Simulation summary

crystal, symmetry, method, HSE06 band gap reduction due to spin-orbit coupling [eV]
TlBiTe2, R-3m, HSE06 with spin-orbit coupling, 0.67